DFT results

compound	symmetry	system	method	remark	result
intermetallic Mo4Rh8Co3Ir	Cm, #8	-	PBEsol	-	density of states within about 0.4 eV of the Fermi level 0.812 states/eV per atom; spin polarisation near the Fermi level 0.79 %; largest spin moment on one atom 0.793 μB
Hg2Sn2AsSb3	Fmm2	-	MS-PBEl	-	density of states within about 0.4 eV of the Fermi level 0.183 states/eV per atom
intermetallic Pd12In3Sn	P4/mmm, #123	on the lattice of Ag12In3Sn	r2SCAN+rVV10	-	density of states within about 0.4 eV of the Fermi level 0.776 states/eV per atom
MoGeO4	P-421m, #113	-	TASK	-	density of states within about 0.4 eV of the Fermi level 0.172 states/eV per atom; spin polarisation near the Fermi level 99.99 %; largest spin moment on one atom 1.899 μB
intermetallic V3Mn5Co3Zn	P3m1, #156	-	r2SCAN	doubtful	density of states within about 0.4 eV of the Fermi level 0.940 states/eV per atom; largest spin moment on one atom 2.305 μB
Mn4CuTe8	F-43m	-	LDA	-	density of states within about 0.4 eV of the Fermi level 0.727 states/eV per atom; spin polarisation near the Fermi level -0.61 %; largest spin moment on one atom 3.157 μB
ZrScTi2Ni8Zn4	I4/mmm, #139	-	PBEsol	-	density of states within about 0.4 eV of the Fermi level 0.754 states/eV per atom
BaCaMnCoO5	I4/mmm, #139	+1% uniaxial strain along [001]	r2SCAN	-	density of states within about 0.4 eV of the Fermi level 0.216 states/eV per atom; spin polarisation near the Fermi level -59.90 %; largest spin moment on one atom 3.338 μB; energy relative to the unstrained cell -0.007 meV/atom; uniaxial stress, positive in tension 0.241 GPa
intermetallic TaCo6Ti5	Cmmm, #65	at 5 GPa	r2SCAN	-	density of states within about 0.4 eV of the Fermi level 0.646 states/eV per atom; spin polarisation near the Fermi level 68.11 %; largest spin moment on one atom 1.313 μB
intermetallic TaNb2Ni2Al7	Cm, #8	+3% uniaxial strain along [010]	PBEsol	-	density of states within about 0.4 eV of the Fermi level 0.630 states/eV per atom; energy relative to the unstrained cell 9.596 meV/atom; uniaxial stress, positive in tension 6.783 GPa
ZrTi6C2N5	Cm	-	SOGGA	-	density of states within about 0.4 eV of the Fermi level 0.344 states/eV per atom
C7Si5	Pm, #6	-	r2SCAN	-	density of states within about 0.4 eV of the Fermi level 0.145 states/eV per atom
SrLa2Pd9	R-3m	at 4 GPa	BEEF-vdW	-	density of states within about 0.4 eV of the Fermi level 0.524 states/eV per atom
hafnium niobium sulfide HfNbS4	P-3m1, #164	on the lattice of HfNbSe4	rVV10	-	density of states within about 0.4 eV of the Fermi level 0.419 states/eV per atom
intermetallic Hf3Nb3Ru4Ir2	P4/mmm, #123	on the lattice of Hf3Zr3Ru4Ir2	HSEsol	-	density of states within about 0.4 eV of the Fermi level 0.827 states/eV per atom
cobalt palladium nickel silicide CoPd2NiSi4	Pm, #6	-2% biaxial strain in the (001) plane	LAK	-	density of states within about 0.4 eV of the Fermi level 0.260 states/eV per atom
VSn2TaTe7Se	Pm, #6	at 8 GPa	vdW-DF2	-	density of states within about 0.4 eV of the Fermi level 0.588 states/eV per atom
Ti5Ru6Al	Immm	-	optB88-vdW+SOC	-	density of states within about 0.4 eV of the Fermi level 0.338 states/eV per atom
intermetallic VCo3	P63/mmc, #194	-2% biaxial strain in the (10-10) plane	PBEsol	-	density of states within about 0.4 eV of the Fermi level 0.972 states/eV per atom; energy relative to the unstrained cell 15.75 meV/atom; mean in-plane stress, positive in tension -12.53 GPa
intermetallic CoIrPt4Al8	C2/m, #12	-1.6% biaxial strain in the (010) plane	PBEsol	-	density of states within about 0.4 eV of the Fermi level 0.195 states/eV per atom; energy relative to the unstrained cell 7.991 meV/atom; mean in-plane stress, positive in tension -5.577 GPa
ordered In0.5Ga0.5Se	R-3m, #166	-	HISS	-	density of states within about 0.4 eV of the Fermi level 0.116 states/eV per atom
ZrNbMo2Cr4C4	I4mm, #107	at 2.5 GPa	r2SCAN	-	density of states within about 0.4 eV of the Fermi level 0.597 states/eV per atom
TaNb2Co8Al	R3m	spins alternating (11-20) planes	WC	-	density of states within about 0.4 eV of the Fermi level 1.329 states/eV per atom; largest spin moment on one atom 0.010 μB
niobium vanadium nitride NbVN2	Fdd2, #43	-	vdW-DF	-	density of states within about 0.4 eV of the Fermi level 0.236 states/eV per atom; energy relative to the Imm2 order 6.766 meV/atom